Computed values

Ag<sub>3</sub>Zn<sub>6</sub>Ga<sub>2</sub> (C2/m); DFT-r2SCAN; g(E<sub>F</sub>): 0.27 per eV per atom
Nb2Co3Ru3 (Pmmm); DFT-r2SCAN; g(E<sub>F</sub>): 0.83 per eV per atom
ordered Mg<sub>0.5</sub>Zn<sub>2.5</sub>Pt (Immm); DFT-r2SCAN; g(E<sub>F</sub>): 0.29 per eV per atom
Mn<sub>2</sub>VSn (Fm-3m); DFT-r2SCAN; g(E<sub>F</sub>): 0.19 per eV per atom